Relaxed structures from a DFT study of interstitial O near the interface of amorphous Al2O3 on amorphous SiO2

They can include metastable forms and reference structures, such as a clean host or a free molecule. Learned potentials proposed many of the starting structures, and made any amorphous part.

A periodic cell (Al52O149Si35, charge +2), relaxed in r2SCAN:
236
Lattice="11 0 0 0 11 0 0 0 24.3453" pbc="T T T"
Al 2.413 8.383 0.035
Al 5.353 1.001 0.131
Al 2.506 2.917 0.131
O 2.881 6.349 0.178
Si 7.123 7.41 0.237
O 1.058 1.949 0.365
Si 8.892 5.144 0.398
O 4.213 8.697 0.356
O 4.076 2.166 0.507
Al 5.998 4.811 0.57
O 2.396 10.276 0.588
Al 0.907 0.206 0.739
Al 10.528 2.801 0.82
O 7.65 4.339 1.135
O 9.446 1.536 1.175
O 6.065 6.536 1.173
Al 9.839 7.763 1.219
O 8.084 8.302 1.245
O 9.55 6.034 1.628
Al 3.848 9.998 1.607
O 5.136 0.197 1.74
O 1.867 7.979 1.684
O 2.633 3.709 1.771
Al 2.387 6.297 1.916
O 5.434 4.11 2.073
Al 4.169 2.947 2.176
O 10.909 3.532 2.39
O 0.625 10.851 2.485
Al 8.5 1.254 2.558
O 10.515 8.521 2.591
Al 7.402 9.084 2.824
O 7.491 10.828 2.78
O 1.169 5.524 2.929
Al 5.43 6.766 2.907
Al 1.264 9.175 2.858
Al 7.114 4.102 2.983
Al 10.322 5.146 2.967
O 5.792 8.455 2.96
O 7.091 2.269 3.104
Al 1.513 3.672 3.201
O 3.682 6.416 3.178
O 3.066 9.858 3.175
Al 5.924 0.861 3.26
O 4.417 2 3.638
O 8.753 4.401 3.674
Al 0.324 0.854 3.899
O 1.648 1.991 3.907
O 6.364 5.603 3.936
O 9.603 1.345 3.953
O 8.383 8.371 4.082
O 10.163 6.256 4.321
Al 10.194 7.997 4.318
O 2.743 4.067 4.455
O 0.977 8.539 4.503
Al 3.864 10.272 4.677
O 5.546 10.819 4.673
Al 3.04 5.751 4.777
Al 3.164 2.333 4.997
Al 9.13 5.169 5.344
Al 9.394 2.359 5.389
O 10.842 3.342 5.379
O 0.252 10.883 5.438
O 3.002 0.527 5.601
O 3.566 8.793 5.623
O 4.404 5.708 5.836
Al 6.221 5.936 5.768
Al 7.883 8.208 5.795
O 8.36 3.636 6.049
O 8.012 6.378 6.014
Al 1.875 8.327 5.957
O 1.98 6.583 6.109
O 7.973 10.032 6.099
Al 6.499 0.021 6.21
O 6.11 7.722 6.18
O 9.84 8.333 6.172
Al 9.697 10.421 6.4
Al 1.598 0.14 6.575
O 6.544 1.664 6.575
O 9.497 1.228 6.719
O 3.534 2.959 6.71
O 10.295 5.461 6.729
Al 4.734 8.528 6.902
Al 10.988 3.905 7.01
Al 7.087 3.156 7.14
O 6.096 4.601 7.053
Al 4.328 4.557 7.282
O 1.69 9.504 7.348
O 5.606 10.002 7.273
Al 9.788 6.909 7.582
O 1.262 1.449 7.689
O 1.542 4.228 7.687
Al 1.814 5.949 7.808
O 10.114 10.457 8.143
Al 2.504 2.794 8.25
Al 10.504 1.285 8.311
O 3.506 5.882 8.349
O 10.134 3.089 8.363
O 0.429 6.951 8.466
O 8.698 8.089 8.476
O 4.007 8.753 8.542
O 8.693 5.683 8.755
O 7.356 3.258 8.953
O 4.243 3.644 9.019
Al 2.432 9.384 9.008
Al 5.698 9.632 9.016
Al 8.902 9.689 9.143
Al 8.964 4.031 9.279
O 7.322 10.409 9.337
Al 7.703 6.972 9.411
O 6.218 7.936 9.679
O 5.07 0.133 9.768
Al 5.839 3.658 9.841
O 1.912 2.708 9.942
O 2.436 10.852 9.971
O 10.82 0.969 10.149
Al 3.701 5.324 10.129
O 1.717 5.432 10.219
Al 0.679 6.876 10.233
O 1.885 8.207 10.299
O 5.645 5.306 10.411
Al 6.689 0.626 10.587
O 9.561 9.715 10.74
Al 1.564 1.207 10.805
O 9.7 4.121 10.869
O 8.337 1.075 11.082
O 3.983 6.85 11.136
Al 4.018 10.837 11.143
Si 9.713 0.245 11.195
O 5.987 2.456 11.151
O 7.825 6.758 11.176
Al 5.825 6.989 11.249
Al 1.507 3.924 11.281
O 10.373 7.169 11.307
Si 2.918 7.983 11.616
O 3.282 4.157 11.718
O 3.693 9.311 11.879
O 5.777 10.963 12.013
O 3.051 0.981 12.089
Si 9.021 7.35 12.11
O 0.903 2.349 12.179
Si 9.116 3.977 12.335
O 7.531 4.122 12.396
O 10.441 0.324 12.647
Si 6.385 3.019 12.672
O 0.887 4.942 12.664
O 1.969 7.382 12.759
O 6.004 7.79 12.808
O 8.487 8.55 13.029
O 9.517 2.716 13.186
Si 10.808 1.781 13.273
Si 3.644 4.043 13.322
O 5.245 3.903 13.383
O 9.696 5.111 13.479
O 9.204 6.358 13.528
Si 6.035 0.319 13.574
O 6.815 1.756 13.58
Si 1.631 6.034 13.613
Si 3.179 1.131 13.727
Si 7.025 8.513 13.82
O 3.017 2.718 14.02
O 3.043 5.346 14.075
O 4.598 0.585 14.244
O 6.783 10.078 14.232
O 2.083 0.213 14.458
O 0.098 1.701 14.842
O 0.667 6.483 14.793
O 7.112 7.751 15.24
Si 1.035 0.634 15.628
Si 10.972 6.564 16.242
O 0.229 10.382 16.189
O 9.812 5.449 16.447
O 10.301 8.019 16.472
O 1.81 1.359 16.811
Si 6.891 7.859 16.844
O 5.407 7.324 17.203
O 1.15 6.331 17.303
O 7.115 9.429 17.303
Si 10.672 9.354 17.307
O 8.153 1.196 17.614
O 7.799 6.728 17.556
O 1.734 3.789 17.654
Si 8.843 5.521 17.76
O 3.224 8.366 17.917
O 8.196 4.02 17.951
Si 1.873 2.266 18.127
O 9.448 9.999 18.113
Si 7.963 10.601 18.098
Si 1.886 5.275 18.259
O 3.44 5.728 18.264
Si 4.24 7.15 18.278
O 0.716 8.973 18.459
Si 8.005 2.531 18.594
O 3.3 2.023 18.854
O 9.756 6.063 18.992
Si 2.213 9.009 18.996
O 0.74 1.784 19.21
O 6.517 2.299 19.233
O 2.597 10.536 19.256
O 7.269 10.778 19.564
O 1.137 5.247 19.707
O 4.75 7.295 19.829
Si 3.32 0.802 19.921
O 9.044 2.446 19.863
O 4.819 0.409 20.235
Si 6.318 0.963 20.153
Si 10.693 5.745 20.275
O 2.354 8.117 20.342
Si 0.796 1.419 20.804
Si 3.691 7.525 21.044
O 9.756 4.713 21.086
O 2.375 1.243 21.191
Si 9.572 3.147 21.238
O 10.957 0.117 21.256
O 0.001 6.854 21.375
O 0.052 2.595 21.625
O 6.613 1.37 21.664
O 3.386 6.196 21.899
O 4.302 8.631 22.051
O 9.919 8.991 22.117
O 8.538 2.87 22.448
Si 10.103 10.538 22.519
Si 0.017 7.885 22.598
O 8.675 0.255 22.716
Si 7.703 1.534 22.826
O 1.518 8.381 22.924
O 2.478 4.077 23.241
Si 3.432 5.364 23.279
Si 5.067 9.151 23.34
O 5.141 10.723 23.367
O 6.48 8.364 23.493
O 4.956 4.898 23.592
O 7.997 6.221 23.869
O 10.834 10.542 23.945
O 10.472 7.38 24.034
O 6.886 1.736 24.201
O 10.011 4.17 24.208

A periodic cell (Al52O149Si35, charge +2, net moment 2 μB), relaxed in r2SCAN:
236
Lattice="11 0 0 0 11 0 0 0 24.3453" pbc="T T T"
O 7.08 1.664 -0.001
Al 2.436 2.85 0.024
Al 5.429 1.117 0.058
O 0.868 2.051 0.168
Si 7.017 7.554 0.224
O 3.925 9.035 0.197
O 4.119 2.261 0.366
Si 8.748 5.308 0.397
O 3.044 6.122 0.36
Al 5.842 4.947 0.573
O 2.135 10.69 0.627
Al 10.438 2.945 0.751
Al 0.414 0.442 0.851
O 7.507 4.478 1.106
O 9.655 1.439 1.232
O 5.959 6.671 1.151
Al 9.81 7.866 1.159
O 8.041 8.434 1.184
O 1.8 8.218 1.539
Al 3.659 10.306 1.511
O 9.371 6.177 1.648
O 5.077 0.326 1.667
O 2.483 3.428 1.736
Al 2.323 6.546 1.857
Al 4.111 2.952 2.085
O 5.296 4.204 2.061
O 10.782 3.61 2.367
Al 8.454 1.312 2.499
O 10.48 8.612 2.548
O 0.504 10.997 2.612
O 1.11 5.615 2.727
O 7.431 10.902 2.716
Al 7.391 9.156 2.792
Al 1.199 9.326 2.836
Al 7.027 4.214 2.942
Al 10.224 5.244 2.892
Al 5.339 6.904 2.888
O 7.026 2.357 2.976
O 5.784 8.56 2.973
Al 1.43 3.806 3.082
O 3.003 10.015 3.106
Al 5.881 0.94 3.185
O 3.583 6.625 3.185
O 4.303 2.035 3.584
O 8.644 4.485 3.679
O 6.272 5.711 3.879
Al 0.118 0.947 4.033
O 9.381 1.336 4.026
O 8.38 8.432 4.044
O 1.361 2.199 4.119
O 2.683 4.173 4.336
O 10.175 6.307 4.278
Al 10.189 8.044 4.27
O 0.965 8.606 4.45
Al 3.826 10.388 4.604
O 5.519 10.94 4.633
Al 3.022 5.837 4.725
Al 3.066 2.439 4.949
Al 9.105 5.259 5.284
O 10.652 3.145 5.431
O 2.924 0.612 5.523
O 3.554 8.898 5.539
O 0.182 10.895 5.489
Al 8.98 2.142 5.555
Al 6.165 6.008 5.699
Al 7.87 8.234 5.744
O 4.369 5.758 5.803
Al 1.877 8.383 5.897
O 7.962 6.417 5.975
O 1.966 6.64 6.037
Al 6.571 0.07 6.093
O 6.085 7.806 6.122
O 7.992 10.031 6.093
O 7.054 1.754 6.163
O 8.54 3.747 6.194
O 9.838 8.34 6.158
Al 9.719 10.329 6.523
Al 1.573 0.18 6.557
O 3.482 3.012 6.622
O 10.332 5.488 6.641
Al 4.731 8.669 6.811
O 9.489 1.135 6.877
O 6.067 4.575 6.906
Al 7.138 3.242 7.127
Al 10.823 3.877 7.058
Al 4.298 4.567 7.22
O 5.602 10.162 7.201
O 1.693 9.534 7.298
O 1.442 4.201 7.604
Al 9.827 6.917 7.551
O 1.25 1.451 7.706
Al 1.761 5.923 7.696
Al 2.46 2.824 8.228
O 3.437 5.822 8.291
O 10.183 10.38 8.26
Al 10.516 1.251 8.4
O 10.082 3.055 8.442
O 0.451 6.959 8.393
O 8.781 8.089 8.507
O 4.013 8.824 8.45
O 8.684 5.626 8.686
O 7.279 3.248 8.917
O 4.205 3.561 8.906
Al 5.72 9.648 8.938
Al 2.419 9.409 8.966
Al 7.728 6.954 9.316
Al 8.95 9.661 9.283
O 7.337 10.375 9.323
Al 8.927 4.004 9.378
O 6.205 7.893 9.479
O 5.071 0.142 9.695
Al 5.742 3.608 9.811
O 1.868 2.748 9.925
O 2.429 10.885 9.922
Al 3.604 5.319 10.096
O 10.827 0.995 10.224
O 1.686 5.44 10.183
Al 0.66 6.883 10.165
O 1.858 8.229 10.247
O 5.536 5.269 10.306
Al 6.669 0.645 10.514
Al 1.574 1.252 10.814
O 8.283 1.251 10.921
O 9.748 4.155 10.908
O 9.462 9.87 10.914
O 3.935 6.874 11.031
Al 5.773 6.953 11.03
O 5.886 2.407 11.108
O 7.727 6.71 11.058
O 10.273 7.242 11.084
Al 3.997 10.837 11.061
Si 9.626 0.422 11.255
Al 1.443 3.965 11.286
Si 2.879 7.991 11.575
O 3.273 4.149 11.66
O 3.644 9.331 11.827
O 5.795 10.913 11.934
O 3.069 0.994 12.031
Si 9.017 7.048 12.042
O 0.907 2.374 12.2
O 7.563 3.993 12.238
Si 9.145 4.298 12.407
O 5.921 7.877 12.529
Si 6.399 2.981 12.598
O 0.858 4.955 12.642
O 1.958 7.375 12.734
O 10.13 0.656 12.772
O 9.216 5.787 13.022
O 8.531 8.26 13.026
Si 10.765 2.042 13.347
O 5.274 3.893 13.311
Si 3.665 4.031 13.257
O 9.702 3.228 13.444
Si 6.03 0.279 13.491
O 6.807 1.707 13.52
Si 7.01 8.525 13.457
Si 1.622 5.996 13.575
Si 3.181 1.103 13.672
O 3.082 2.688 13.983
O 3.065 5.329 14.019
O 6.839 10.007 14.09
O 4.59 0.482 14.175
O 2.044 0.189 14.357
O 0.725 6.425 14.836
O 0.182 1.816 14.884
O 6.674 7.585 14.926
Si 1.03 0.62 15.555
O 7.572 7.936 15.838
O 0.078 10.437 16.084
Si 0.097 6.475 16.307
O 9.81 5.495 16.517
O 10.544 7.964 16.626
O 1.931 1.153 16.767
Si 10.801 9.403 17.298
O 1.221 6.042 17.37
O 5.569 7.069 17.432
Si 7.006 7.741 17.503
O 8.311 1.075 17.79
O 1.627 3.494 17.817
O 3.217 7.935 17.803
Si 9.039 5.385 17.939
O 7.122 9.312 17.863
O 8.383 3.896 18.01
O 7.985 6.629 18.057
Si 1.891 1.948 18.158
O 9.554 9.849 18.226
Si 1.957 4.986 18.333
O 3.547 5.355 18.25
Si 4.251 6.813 18.346
O 1.022 9.322 18.323
Si 8.127 10.55 18.419
Si 8.181 2.45 18.718
Si 2.461 8.906 18.843
O 3.307 1.82 18.932
O 3.376 10.212 19.008
O 0.785 1.221 19.13
O 10.022 5.755 19.147
O 6.672 2.307 19.308
Si 3.534 0.536 19.898
O 1.387 5.074 19.856
O 4.666 7.092 19.897
O 7.494 10.853 19.888
O 9.211 2.36 19.987
O 2.343 8.117 20.255
Si 6.495 1.078 20.359
O 5.004 0.551 20.478
Si 10.936 5.503 20.453
Si 0.867 0.996 20.754
O 2.402 0.568 21.082
Si 3.622 7.544 21.079
Si 9.932 2.9 21.347
O 10.038 4.486 21.331
O 0.475 2.412 21.416
O 10.796 10.98 21.399
O 0.167 6.707 21.455
O 6.852 1.66 21.802
O 4.289 8.772 21.9
O 3.284 6.323 22.046
O 9.833 8.761 22.162
Si 0.042 7.774 22.625
Si 9.97 10.291 22.623
O 9.167 2.373 22.683
O 1.478 8.495 22.824
O 8.485 10.89 22.85
Si 7.906 1.389 22.979
O 2.49 4.059 23.177
Si 4.934 9.325 23.247
O 5.146 10.892 23.249
Si 3.438 5.348 23.327
O 5.005 4.905 23.46
O 6.297 8.496 23.531
O 7.915 6.397 23.839
O 10.601 7.282 24.101
O 10.704 10.305 24.08
O 9.839 4.311 24.222
Al 2.091 9.008 24.307

A periodic cell (Al52O149Si35, charge -1, net moment 1 μB), relaxed in r2SCAN:
236
Lattice="11 0 0 0 11 0 0 0 24.3453" pbc="T T T"
Al 2.172 8.868 0.022
Al 5.417 1.038 0.117
Al 2.499 2.862 0.087
O 0.963 2.013 0.254
O 3.025 6.144 0.326
Si 7.058 7.47 0.274
O 3.999 8.909 0.287
Si 8.83 5.224 0.419
O 4.12 2.178 0.452
Al 5.938 4.86 0.601
O 2.224 10.572 0.657
Al 10.507 2.893 0.819
Al 0.545 0.373 0.874
O 7.599 4.394 1.135
O 9.665 1.421 1.234
O 6.01 6.582 1.198
Al 9.828 7.804 1.219
O 8.065 8.359 1.238
O 1.825 8.122 1.601
Al 3.729 10.196 1.595
O 5.141 0.238 1.725
O 2.589 3.559 1.743
O 9.48 6.095 1.653
Al 2.378 6.447 1.905
O 5.391 4.123 2.082
Al 4.157 2.927 2.151
O 10.868 3.567 2.401
Al 8.548 1.266 2.571
O 10.507 8.531 2.607
O 0.53 10.886 2.604
O 1.16 5.57 2.812
Al 7.41 9.111 2.849
O 7.511 10.854 2.769
Al 5.389 6.822 2.949
Al 1.227 9.233 2.897
O 7.108 2.291 3.033
Al 7.105 4.142 2.999
Al 10.301 5.194 2.963
O 5.803 8.494 2.964
Al 1.506 3.72 3.145
O 3.633 6.539 3.227
O 3.039 9.928 3.176
Al 5.939 0.888 3.264
O 4.419 2.006 3.626
O 8.733 4.439 3.674
O 1.643 2.032 3.885
O 6.327 5.629 3.922
Al 0.3 0.928 4.008
O 9.568 1.38 4.01
O 8.39 8.381 4.086
O 10.201 6.264 4.336
Al 10.2 7.995 4.347
O 2.731 4.125 4.394
O 0.99 8.546 4.519
Al 3.862 10.298 4.691
O 5.553 10.845 4.675
Al 3.032 5.789 4.814
Al 3.131 2.372 4.97
Al 9.131 5.187 5.346
Al 9.389 2.337 5.493
O 10.885 3.225 5.469
O 0.238 10.909 5.498
O 2.979 0.549 5.588
O 3.562 8.814 5.617
O 4.406 5.713 5.844
Al 6.217 5.945 5.761
Al 7.887 8.21 5.803
O 8.001 6.387 5.998
Al 1.876 8.337 5.994
O 8.37 3.648 6.057
O 6.098 7.741 6.109
O 7.976 10.029 6.109
Al 6.505 0.021 6.239
O 2.005 6.599 6.169
O 9.848 8.348 6.18
Al 9.696 10.392 6.491
Al 1.603 0.161 6.611
O 6.577 1.672 6.573
O 3.505 2.981 6.641
O 10.316 5.459 6.71
O 9.463 1.195 6.805
Al 4.735 8.514 6.902
O 6.112 4.595 7.007
Al 0.005 3.911 7.05
Al 7.111 3.168 7.169
Al 4.356 4.525 7.284
O 5.608 9.985 7.278
O 1.683 9.524 7.359
Al 9.839 6.875 7.638
O 1.279 1.456 7.73
O 1.567 4.231 7.707
Al 1.87 5.937 7.909
O 10.14 10.447 8.225
Al 2.555 2.802 8.268
Al 10.516 1.292 8.376
O 10.135 3.094 8.386
O 3.578 5.828 8.379
O 0.473 6.959 8.473
O 8.795 8.089 8.522
O 3.963 8.725 8.506
O 8.736 5.662 8.72
O 4.297 3.498 8.907
O 7.359 3.293 8.963
Al 2.43 9.402 9.028
Al 5.736 9.531 9.024
Al 8.957 9.664 9.277
Al 8.983 4.028 9.355
Al 7.73 6.955 9.367
O 7.338 10.335 9.368
O 6.204 7.81 9.45
O 5.06 0.021 9.748
Al 5.814 3.629 9.849
O 1.93 2.743 9.951
O 2.43 10.881 9.97
O 10.834 1.036 10.205
Al 3.732 5.418 10.204
O 1.766 5.485 10.178
Al 0.68 6.905 10.263
O 1.893 8.233 10.318
O 5.579 5.266 10.414
Al 6.658 0.597 10.555
Al 1.591 1.252 10.833
O 9.784 4.128 10.898
O 9.57 9.85 10.871
O 8.288 1.185 10.952
O 5.922 2.391 11.109
O 7.807 6.714 11.088
Si 9.66 0.398 11.238
O 4.021 6.95 11.154
O 10.321 7.248 11.203
Al 4.031 10.829 11.164
Al 1.517 3.967 11.278
Al 5.916 6.962 11.337
O 3.322 4.186 11.69
Si 2.91 8.022 11.661
O 5.725 0.033 11.997
O 3.532 9.406 12.007
O 3.091 1.036 12.065
O 6.154 8.588 12.141
O 0.935 2.376 12.202
O 7.585 3.955 12.231
Si 9.035 7.063 12.153
Si 9.16 4.275 12.391
Si 6.438 2.927 12.615
O 0.902 4.941 12.616
O 10.2 0.617 12.747
O 1.959 7.361 12.768
O 9.27 5.731 13.041
O 6.131 6.828 13.18
O 8.539 8.203 13.158
Si 10.787 2.017 13.329
Si 3.707 4.038 13.291
O 9.718 3.189 13.421
O 5.297 3.808 13.352
Si 6.074 0.238 13.567
O 6.879 1.676 13.55
Si 1.637 5.974 13.573
Si 3.231 1.139 13.703
Si 6.943 8.31 13.658
O 3.059 2.721 14.014
O 3.076 5.325 14.055
O 4.633 0.569 14.248
O 6.811 9.967 14.154
O 2.106 0.214 14.402
O 0.692 6.394 14.794
O 0.166 1.774 14.879
O 7.017 7.805 15.266
Si 1.067 0.631 15.568
O 0.224 10.39 16.123
Si 0 6.507 16.224
O 9.805 5.437 16.462
O 10.392 7.986 16.474
O 1.894 1.258 16.791
Si 6.848 7.855 16.834
Si 10.691 9.364 17.25
O 1.145 6.224 17.322
O 5.407 7.235 17.282
O 7.037 9.421 17.385
O 8.143 1.19 17.603
O 7.816 6.763 17.57
O 1.678 3.663 17.722
Si 8.838 5.543 17.765
O 3.155 8.193 17.892
O 8.204 4.028 17.97
O 9.432 9.977 18.032
Si 1.89 2.128 18.126
Si 7.95 10.588 18.087
Si 1.859 5.166 18.285
O 3.426 5.591 18.309
Si 4.212 7.028 18.305
O 0.734 9.083 18.443
Si 8.028 2.527 18.581
O 3.315 1.954 18.881
O 9.747 6.054 19.024
Si 2.228 8.945 18.965
O 0.782 1.515 19.175
O 6.547 2.316 19.244
O 2.818 10.409 19.209
O 7.337 10.805 19.594
O 1.104 5.167 19.732
O 9.09 2.402 19.836
Si 3.389 0.716 19.925
O 4.68 7.228 19.865
Si 6.389 0.992 20.183
O 4.895 0.442 20.311
Si 10.666 5.68 20.3
O 2.296 8.078 20.338
Si 0.834 1.32 20.801
O 9.696 4.656 21.1
Si 3.635 7.526 21.079
O 2.401 1.067 21.188
Si 9.675 3.072 21.203
O 10.913 0.15 21.412
O 0.227 2.662 21.444
O 0.02 6.747 21.43
O 6.72 1.431 21.678
O 3.366 6.244 22.002
O 4.269 8.713 21.986
O 9.924 8.911 22.085
O 8.828 2.623 22.502
Si 0.014 7.824 22.606
Si 10.067 10.422 22.597
O 8.596 0.041 22.818
Si 7.794 1.436 22.858
O 1.503 8.399 22.888
O 2.554 4.019 23.19
Si 3.479 5.326 23.334
Si 4.966 9.232 23.316
O 5.142 10.8 23.317
O 5.04 4.875 23.521
O 6.343 8.408 23.564
O 7.95 6.307 23.884
O 10.787 10.364 24.042
O 10.498 7.352 24.063
O 6.994 1.699 24.236
O 9.928 4.234 24.223

A periodic cell (Al52O149Si35, charge -1, net moment 1 μB), relaxed in r2SCAN:
236
Lattice="11 0 0 0 11 0 0 0 24.3453" pbc="T T T"
Al 2.376 8.265 0.116
Al 5.346 0.897 0.185
Al 2.486 2.822 0.207
O 2.856 6.212 0.243
Si 7.116 7.287 0.323
O 4.19 8.561 0.386
O 1.056 1.842 0.464
Si 8.9 5.021 0.486
O 4.049 2.052 0.573
Al 5.989 4.679 0.622
O 2.405 10.136 0.681
Al 0.921 0.084 0.812
Al 10.505 2.677 0.92
O 9.407 1.423 1.232
O 7.643 4.234 1.211
O 6.033 6.404 1.206
Al 9.823 7.634 1.313
O 8.062 8.157 1.353
O 9.588 5.895 1.707
O 1.783 7.805 1.735
Al 3.872 9.825 1.71
O 5.137 0.056 1.768
O 2.603 3.628 1.836
Al 2.348 6.126 1.994
O 5.41 3.989 2.113
Al 4.138 2.847 2.247
O 10.893 3.445 2.456
O 0.602 10.674 2.534
Al 8.482 1.145 2.63
O 10.454 8.39 2.703
Al 5.383 6.634 2.943
O 5.733 8.332 2.939
Al 7.363 8.952 2.946
O 7.495 10.697 2.855
Al 1.228 8.997 2.951
O 7.046 2.144 3.094
Al 7.105 3.983 3.063
Al 10.279 5.011 3.121
O 1.198 5.396 3.135
O 3.651 6.269 3.221
O 3.052 9.623 3.249
Al 5.898 0.726 3.314
Al 1.464 3.521 3.302
O 4.389 1.838 3.657
O 8.721 4.235 3.795
O 1.604 1.801 3.905
O 6.336 5.501 3.945
Al 0.286 0.661 3.953
O 9.612 1.261 4.001
O 8.295 8.235 4.228
O 10.108 6.143 4.429
O 2.743 3.838 4.516
Al 10.123 7.874 4.451
O 0.921 8.419 4.596
O 5.487 10.571 4.608
Al 2.895 5.578 4.808
Al 3.843 9.97 4.797
Al 3.114 2.065 4.979
Al 9.47 2.288 5.445
O 10.911 3.311 5.42
Al 9.096 5.078 5.492
O 0.192 10.746 5.503
O 2.936 0.295 5.587
O 4.341 5.413 5.787
Al 6.168 5.792 5.785
O 3.476 8.558 5.774
Al 7.813 8.046 5.996
O 6.623 1.488 6.135
O 7.915 6.23 6.064
O 1.882 6.403 6.122
Al 1.773 8.15 6.079
Al 6.444 10.809 6.131
O 8.475 3.503 6.213
O 7.935 9.88 6.195
O 9.825 8.244 6.287
O 6.003 7.528 6.354
Al 9.653 10.281 6.519
Al 1.557 10.978 6.627
O 3.54 2.599 6.724
O 9.5 1.129 6.768
O 6.148 4.263 6.822
O 10.24 5.443 6.883
Al 0.047 3.936 7.043
Al 4.423 4.122 6.995
Al 7.119 2.815 7.076
O 5.429 9.86 7.136
Al 4.542 8.206 7.193
O 1.581 9.39 7.45
O 1.687 4.226 7.603
O 1.219 1.337 7.692
Al 9.838 6.887 7.843
Al 1.97 5.987 7.965
O 3.717 6.702 7.991
Al 2.412 2.688 8.183
O 10 10.38 8.282
Al 10.455 1.233 8.353
O 10.213 3.057 8.406
O 8.488 8.045 8.47
O 0.531 6.987 8.56
O 3.903 9.078 8.732
O 6.805 2.592 8.828
O 4.266 4.068 8.797
Al 5.533 9.936 8.888
O 8.788 5.703 8.979
O 7.188 10.72 9.037
Al 2.264 9.38 9.18
Al 8.619 9.689 9.173
Al 7.443 6.841 9.429
Al 4.174 5.931 9.543
O 4.902 0.516 9.553
Al 5.879 3.865 9.62
Al 9.654 4.288 9.58
O 6.034 5.644 9.551
O 6.194 8.363 9.659
O 2.402 5.621 9.766
O 2.019 2.709 9.892
Al 6.585 1.137 10.077
O 2.292 10.884 10.096
O 10.774 1.007 10.208
O 0.148 4.884 10.202
Al 0.677 6.678 10.435
O 1.937 8.152 10.527
O 8.218 1.389 10.796
Al 1.527 1.34 10.912
Al 1.74 4.285 10.874
O 9.072 10.014 10.852
Al 4.028 0.008 11.015
O 8.881 3.771 11.04
O 10.24 7.583 11.013
O 4.316 6.913 11.119
Si 9.522 0.521 11.187
O 5.893 3.092 11.203
O 7.619 7.101 11.206
Al 5.872 7.913 11.348
O 4.105 9.318 11.54
Si 3.163 8.019 11.633
O 5.835 0.304 11.725
O 3.111 3.986 11.905
Si 9.043 7.284 12.04
O 3.022 0.957 12.14
O 1.237 5.871 12.059
O 0.83 2.403 12.222
Si 8.896 4.359 12.553
O 9.93 0.758 12.722
O 9.437 5.859 12.713
Si 6.208 3.379 12.794
O 7.366 4.457 13.018
O 6.061 8.273 13.003
O 2.61 7.699 13.12
O 8.711 8.344 13.228
Si 6.143 0.492 13.317
Si 10.684 2.088 13.315
O 6.712 1.996 13.484
O 9.739 3.376 13.505
Si 3.404 3.961 13.461
Si 1.734 6.356 13.513
O 5.005 4.042 13.625
Si 3.231 1.034 13.768
Si 7.281 8.785 13.887
O 7.17 10.421 13.962
O 4.7 0.437 14.08
O 3.003 2.567 14.223
O 2.655 5.206 14.201
O 2.153 0.11 14.543
O 0.545 6.704 14.566
O 0.106 1.692 14.822
O 7.183 8.114 15.352
Si 1.037 0.635 15.596
Si 10.95 6.632 16.068
O 0.215 10.403 16.204
O 9.779 5.529 16.351
O 10.293 8.055 16.486
O 1.764 1.35 16.828
Si 6.892 7.981 16.919
O 1.166 6.299 17.074
O 5.416 7.389 17.238
Si 10.68 9.379 17.322
O 7.063 9.513 17.499
O 7.796 6.792 17.55
O 8.171 1.251 17.651
O 1.662 3.786 17.661
Si 8.858 5.591 17.701
O 8.226 4.078 17.936
O 3.212 8.367 17.971
Si 1.827 2.264 18.127
Si 1.852 5.311 18.135
O 3.421 5.726 18.141
O 9.462 10.032 18.142
Si 7.994 10.676 18.184
Si 4.226 7.137 18.274
O 0.719 8.973 18.482
Si 8.02 2.6 18.607
O 3.267 2.038 18.841
O 9.765 6.11 18.949
Si 2.207 9.008 19.053
O 0.723 1.78 19.238
O 6.531 2.383 19.259
O 2.605 10.533 19.307
O 1.148 5.4 19.608
O 7.348 10.892 19.666
O 4.692 7.177 19.847
Si 3.318 0.83 19.922
O 9.054 2.489 19.871
O 4.836 0.471 20.193
Si 6.331 1.05 20.189
Si 10.696 5.802 20.241
O 2.355 8.117 20.4
Si 0.788 1.413 20.835
O 9.806 4.722 21.045
Si 3.666 7.445 21.087
O 2.383 1.274 21.197
O 10.994 0.086 21.275
Si 9.574 3.17 21.259
O 10.968 6.877 21.385
O 6.566 1.412 21.715
O 0.035 2.58 21.658
O 3.356 6.118 21.956
O 4.353 8.523 22.074
O 9.9 8.989 22.166
O 8.5 2.914 22.444
Si 10.116 10.535 22.546
O 8.706 0.313 22.706
Si 10.974 7.865 22.659
Si 7.692 1.56 22.851
O 1.502 8.282 22.993
O 2.487 3.958 23.285
Si 3.423 5.262 23.334
Si 5.069 9.037 23.399
O 5.16 10.611 23.412
O 4.955 4.801 23.625
O 6.485 8.253 23.575
O 8.009 6.107 23.955
O 10.869 10.528 23.951
O 10.418 7.345 24.088
O 6.848 1.705 24.219
O 10.004 4.04 24.277
